crystal & symmetry & system & method & calculated VBM–CBM gap [eV] \\
\hline
RuGeSi & P4/nmm & (001) surface, 21.5 Å film & mBEEF & 0.00 \\